Calculated properties

According to r2SCAN, orthorhombic Mn4Fe2Si3Ge3 (Imm2) has a density of 6.146 g/cm³, a mean distance to the nearest neighbour of 2.448 Å, a lattice constant a of 4.975 Å, a lattice constant b of 8.138 Å, a lattice constant c of 8.456 Å and a mean distance from Ge to its 6 nearest neighbours of 2.491 Å.